Computed values

DFT (r2SCAN) gives BaPdAl2 in Cmcm a volume-specific absorption cross-section σ_abs/V of a small sphere in H₂O (400–700 nm) of 26 μm²/μm³ and a volume-specific absorption cross-section σ_abs/V of a small sphere in H₂O (700–1350 nm) of 7.9 μm²/μm³.
DFT (r2SCAN) predicts that SrMg₂PtSn in I4mm has a volume-specific absorption cross-section σ_abs/V of a small sphere in H₂O (400–700 nm) of 21 μm²/μm³ and a volume-specific absorption cross-section σ_abs/V of a small sphere in H₂O (700–1350 nm) of 6.3 μm²/μm³.
DFT (r2SCAN) predicts that MnCoNi₂ in P4/mmm has a volume-specific absorption cross-section σ_abs/V of a small sphere in H₂O (400–700 nm) of 13 μm²/μm³ and a volume-specific absorption cross-section σ_abs/V of a small sphere in H₂O (700–1350 nm) of 5.9 μm²/μm³.
DFT (r2SCAN) gives Hf₂PdAu₆ in C2/m a volume-specific absorption cross-section σ_abs/V of a small sphere in H₂O (400–700 nm) of 14 μm²/μm³ and a volume-specific absorption cross-section σ_abs/V of a small sphere in H₂O (700–1350 nm) of 5.4 μm²/μm³.
DFT (r2SCAN) gives Ti₂S₃ in R3̄ a volume-specific absorption cross-section σ_abs/V of a small sphere in H₂O (400–700 nm) of 17 μm²/μm³ and a volume-specific absorption cross-section σ_abs/V of a small sphere in H₂O (700–1350 nm) of 11 μm²/μm³.
DFT (r2SCAN) predicts that PdPt₂Sn₄ in C2/m has a volume-specific absorption cross-section σ_abs/V of a small sphere in H₂O (400–700 nm) of 15 μm²/μm³ and a volume-specific absorption cross-section σ_abs/V of a small sphere in H₂O (700–1350 nm) of 4.3 μm²/μm³.
DFT (r2SCAN) gives AcCu₂GeSi in I4mm a volume-specific absorption cross-section σ_abs/V of a small sphere in H₂O (400–700 nm) of 15 μm²/μm³ and a volume-specific absorption cross-section σ_abs/V of a small sphere in H₂O (700–1350 nm) of 7.7 μm²/μm³.
DFT (r2SCAN) predicts that TaNi₄Al₅ in P4/mmm has a volume-specific absorption cross-section σ_abs/V of a small sphere in H₂O (400–700 nm) of 18 μm²/μm³ and a volume-specific absorption cross-section σ_abs/V of a small sphere in H₂O (700–1350 nm) of 6.3 μm²/μm³.
DFT (r2SCAN) predicts that CaPtSi in Pnma has a volume-specific absorption cross-section σ_abs/V of a small sphere in H₂O (400–700 nm) of 25 μm²/μm³ and a volume-specific absorption cross-section σ_abs/V of a small sphere in H₂O (700–1350 nm) of 6.0 μm²/μm³.
DFT (r2SCAN) gives Y₆NiRh₅ in Cmmm a volume-specific absorption cross-section σ_abs/V of a small sphere in H₂O (400–700 nm) of 23 μm²/μm³ and a volume-specific absorption cross-section σ_abs/V of a small sphere in H₂O (700–1350 nm) of 6.2 μm²/μm³.
DFT (r2SCAN) gives MgPd₂Au₆ in P4₂/mnm a volume-specific absorption cross-section σ_abs/V of a small sphere in H₂O (400–700 nm) of 24 μm²/μm³ and a volume-specific absorption cross-section σ_abs/V of a small sphere in H₂O (700–1350 nm) of 4.4 μm²/μm³.
DFT (r2SCAN) predicts that RuRh₆Zn in P4/mmm has a volume-specific absorption cross-section σ_abs/V of a small sphere in H₂O (400–700 nm) of 7.1 μm²/μm³ and a volume-specific absorption cross-section σ_abs/V of a small sphere in H₂O (700–1350 nm) of 1.5 μm²/μm³.
DFT (r2SCAN) gives Ti2Nb2GaC3 in P63/mmc a volume-specific absorption cross-section σ_abs/V of a small sphere in H₂O (400–700 nm) of 14 μm²/μm³ and a volume-specific absorption cross-section σ_abs/V of a small sphere in H₂O (700–1350 nm) of 3.8 μm²/μm³.
DFT (r2SCAN) predicts that Ti₂MnIr₂CuAl₂ in P4̄m2 has a volume-specific absorption cross-section σ_abs/V of a small sphere in H₂O (400–700 nm) of 8.5 μm²/μm³ and a volume-specific absorption cross-section σ_abs/V of a small sphere in H₂O (700–1350 nm) of 4.3 μm²/μm³.
DFT (r2SCAN) gives LaRh₂Zn₉ in I4₁/amd a volume-specific absorption cross-section σ_abs/V of a small sphere in H₂O (400–700 nm) of 18 μm²/μm³ and a volume-specific absorption cross-section σ_abs/V of a small sphere in H₂O (700–1350 nm) of 4.2 μm²/μm³.
DFT (r2SCAN) gives Ni₁₂AlB₅ in Immm a volume-specific absorption cross-section σ_abs/V of a small sphere in H₂O (400–700 nm) of 19 μm²/μm³ and a volume-specific absorption cross-section σ_abs/V of a small sphere in H₂O (700–1350 nm) of 4.6 μm²/μm³.